crystal & space group & system & functional & remark & result \\
\hline
unsupported 6-cation-layer (001) slab cleaved from ferroelectric o-HfO$_2$ (Pca21) & - & c as the polar axis, O exchanged for F on the negative surface and F⁻ adsorbed on the positive surface, 3 of each per 1×2 cell of area 52 Å² & r2SCAN+rVV10 & not checked against measurements; includes the effect of the field from its faces' net charge; it may have no barrier to the lower form; only metastable & surface excess stress per side of the slab, parallel to the 5.01 Å cell axis (negative if compressive) 1.79 N/m; surface excess stress per side of the slab, at right angles to the 5.01 Å cell axis (negative if compressive) 0.85 N/m; excess shear stress abs(σ$_{12}$) per slab surface (axis 1 along the 5.01 Å lattice vector) 1.78 N/m \\
ordered Hf$_{0.5}$Zr$_{0.5}$O$_2$ & #7 & Al–H complex (Al$_{\mathrm{Zr}}$–H$_{\mathrm{i}}$), polar orthorhombic phase, Hf and Zr in alternate (001) planes, charge -1, spin 1/2, about C1 symmetry, nucleus: O with 1 H at 0.98 Å, 1 Al at 1.94 Å, 1 Zr at 2.39 Å and 1 Hf at 2.40 Å, 2.39 Å from the atom with the most spin & HSE06 & this charge is never the stable one & isotropic hyperfine parameter a for ¹⁷O -22.8 MHz; uniaxial hyperfine constant b of the oxygen-17 nucleus (A∥ = a + 2b) -0.71 MHz; oxygen-17 quadrupole coupling constant (QCC) -5.01 MHz; EFG asymmetry (V$_{xx}$ − V$_{yy}$)/V$_{zz}$ 0.79; Voronoi atomic spin population ρ 0.043 electrons; local s-channel spin population (PAW-sphere projection) 0.002 electrons \\
anatase TiO2 & I41/amd & Sc on Ti's site, charge 0, spin 1/2, about C2v symmetry & HSE06 & a lower, rearranged state exists & summed spin population Σρ(O) 1.06 electrons; summed spin population Σρ(Sc) 0.00 electrons; summed spin population Σρ(Ti) -0.05 electrons \\
NiAl & Pm-3m & Bi on Al's site & r²SCAN & not checked against measurements & solution energy of Bi relative to bulk Bi and bulk Al 3.78 eV \\